ZrRhB₄ (Pbam, No. 55) | r²SCAN | abs. cross section per particle volume (small sphere in water, 400–700 nm) 14 μm²/μm³ | abs. cross section per particle volume (small sphere in water, 700–1350 nm) 5.7 μm²/μm³
Sc₄AuSnN (Cmcm, No. 63) | r²SCAN | abs. cross section per particle volume (small sphere in water, 400–700 nm) 16 μm²/μm³ | abs. cross section per particle volume (small sphere in water, 700–1350 nm) 5.6 μm²/μm³
Nb₂Co₂Pt (P4/mbm, No. 127) | r²SCAN | abs. cross section per particle volume (small sphere in water, 400–700 nm) 7.6 μm²/μm³ | abs. cross section per particle volume (small sphere in water, 700–1350 nm) 3.6 μm²/μm³
Ca₂Rh₅Ga₂Sn (P4/mbm, No. 127) | r²SCAN | abs. cross section per particle volume (small sphere in water, 400–700 nm) 20 μm²/μm³ | abs. cross section per particle volume (small sphere in water, 700–1350 nm) 5.7 μm²/μm³